Within transition-state theory on r2SCAN+rVV10, the reaction Hf(NMe2)4 → C8H23HfN4* + H* (by C-H scission; Hf(NMe2)4 = tetrakis(dimethylamido)hafnium) at a full inhibitor layer of butanethiol (bound by BuSH → C4H9S* + H*; 4.4 per nm²) on bare NiSi(010) slab cut from the Pnma cell with b as its shortest edge (10 Pa gas pressure, 1.13 nm² cell) (remark: not checked against measurements; crowded by its periodic images; the slab has a lower form; with estimated vibrations) is found to have an Arrhenius activation energy for reaction from the adsorbed state (250 °C) of 2.58 eV, a base-10 logarithm of the Arrhenius A factor for reaction from the adsorbed precursor state in s⁻¹ at 250 °C of 7.0 and a log10[k(250 °C)/s⁻¹] for the adsorbed precursor state reacting of -17.8. The reaction HfCl4 → HfCl3* + Cl* at a full inhibitor layer of (tert-butyl)(dimethylamino)dimethylsilane (bound by SiMe2(tBu)(NMe2) → SiC8H20N* + ½ H2; 2.0 per nm²) on clean (110) facet of W (10 Pa gas pressure, 1.48 nm² cell) was studied in transition-state theory on rev-vdW-DF2//r2SCAN+rVV10 (remark: not checked against measurements; from a constrained structure, not a true saddle; the inhibitors move aside, over an unknown barrier; the top may be a constrained point on the way into the layer; with estimated vibrations), where its Arrhenius activation energy for reaction from the adsorbed state (250 °C) equals 1.74 eV, its log10[k(250 °C)/s⁻¹] for the adsorbed precursor state reacting equals -4.7, its base-10 logarithm of the reverse rate coefficient in s⁻¹ at 250 °C equals -6.2 and its log10 of the reactive sticking probability at 250 °C equals -18.0. Within transition-state theory on rev-vdW-DF2//r2SCAN+rVV10, the reaction O-H* + SiH3(nBu) → O-SiH2(nBu)* + H2 (SiH3(nBu) = butylsilane) on a-HfO$_{2}$ slab with 6.7 surface OH per nm² (10 Pa gas pressure, 1.19 nm² cell) (remark: this method missed its lab check on sticking probabilities; a lower path may exist; one patch of a glass that a learned potential made) is found to have an Arrhenius activation energy for reaction from the adsorbed state (250 °C) of 1.11 eV, a log10[k(250 °C)/s⁻¹] for the adsorbed precursor state reacting of 0.2, a base-10 logarithm of the reverse rate coefficient in s⁻¹ at 250 °C of -6.9 and a log10 of the reactive sticking probability at 250 °C of -11.3. Within transition-state theory on optB88-vdW//r2SCAN+rVV10, the reaction Mo(CO)6 → Mo(CO)5* + CO* at a full inhibitor layer of (dimethylamino)trimethylsilane (bound by SiMe3(NMe2) → SiC5H14N* + ½ H2; 2.0 per nm²) on clean (110) facet of Mo (10 Pa gas pressure, 1.54 nm² cell) (remark: not checked against measurements; from a constrained structure, not a true saddle; its electronic state is in doubt; the inhibitors move aside, over an unknown barrier; the rate leaves out the wait in a deeper state, so may be far too fast; the top may be a constrained point on the way into the layer; with estimated vibrations) is found to have an Arrhenius activation energy for reaction from the adsorbed state (250 °C) of 0.67 eV and a log10[k(250 °C)/s⁻¹] for the adsorbed precursor state reacting of 2.9. Within transition-state theory on r2SCAN+rVV10, the reaction Ru(EtCp)2 → C14H17Ru* + H* (by C-H scission; Ru(EtCp)2 = bis(ethylcyclopentadienyl)ruthenium) at a full inhibitor layer of 1,2,4-triazole (bound by triazole → C2H2N3* + ½ H2; 5.4 per nm²) on clean (111) facet of Cu (10 Pa gas pressure, 1.48 nm² cell) (remark: not checked against measurements; a lower path may exist; the inhibitors move aside, over an unknown barrier; with estimated vibrations) is found to have an Arrhenius activation energy for reaction from the adsorbed state (250 °C) of 1.73 eV, a base-10 logarithm of the Arrhenius A factor for reaction from the adsorbed precursor state in s⁻¹ at 250 °C of 13.9, a log10[k(250 °C)/s⁻¹] for the adsorbed precursor state reacting of -2.8, a base-10 logarithm of the reverse rate coefficient in s⁻¹ at 250 °C of 4.8 and a log10 of the reactive sticking probability at 250 °C of -14.8. Within transition-state theory on r2SCAN+rVV10, the reaction O-H* + GaCl3 → O-GaCl2* + HCl at a full inhibitor layer of (dimethylamino)trimethylsilane (bound by SiMe3(NMe2) + H* → SiC3H9* + C2H7N; 2.8 per nm²) on a-SiO$_{2}$ slab with 4.1 surface OH per nm² (10 Pa gas pressure, 1.45 nm² cell) (remark: not checked against measurements; includes a rearrangement of the surface; one patch of a glass that a learned potential made; the slab has a lower form; with estimated vibrations) is found to have an Arrhenius activation energy for reaction from the adsorbed state (250 °C) of 0.79 eV, a base-10 logarithm of the Arrhenius A factor for reaction from the adsorbed precursor state in s⁻¹ at 250 °C of 13.1, a log10[k(250 °C)/s⁻¹] for the adsorbed precursor state reacting of 5.5, a base-10 logarithm of the reverse rate coefficient in s⁻¹ at 250 °C of 11.2 and a log10 of the reactive sticking probability at 250 °C of -5.8. Within transition-state theory on HSE06-D3(BJ)//r2SCAN+rVV10, the reaction O-H* + HfCp2Cl2 → O-Hf(C5H5)Cl2* + CpH (HfCp2Cl2 = dichlorobis(cyclopentadienyl)hafnium) on hydroxylated monoclinic ZrO2(-111), with 4.5 bridging OH per nm² (1.33 nm² cell, gas at 10 Pa) (remark: r2SCAN+rVV10 missed its lab check on sticking probabilities; a higher saddle may lie on the way; a lower path may exist; includes a rearrangement of the surface; other bonds change too) is found to have an Arrhenius activation energy for reaction from the adsorbed state (250 °C) of 0.97 eV and a log10[k(250 °C)/s⁻¹] for the adsorbed precursor state reacting of 4.3. Within transition-state theory on r2SCAN+rVV10, the reaction Ru(chd)(CO)3 → RuC9H8O3* (in which its C bonds to the surface's O; Ru(chd)(CO)3 = tricarbonyl(1,3-cyclohexadiene)ruthenium) on model ruthenium native oxide, disordered RuO$_{2}$ on Ru(0001), OH density 3.8 per nm² (10 Pa gas pressure, 1.57 nm² cell) (remark: this method missed its lab check on sticking probabilities; a lower, reacted state exists; one patch of a glass that a learned potential made) is found to have an Arrhenius activation energy for reaction from the adsorbed state (250 °C) of 0.37 eV, a base-10 logarithm of the Arrhenius A factor for reaction from the adsorbed precursor state in s⁻¹ at 250 °C of 11.7, a log10[k(250 °C)/s⁻¹] for the adsorbed precursor state reacting of 8.1, a base-10 logarithm of the reverse rate coefficient in s⁻¹ at 250 °C of 4.6 and a log10(forward TOF / s⁻¹) at 250 °C, without the back reaction of 3.4.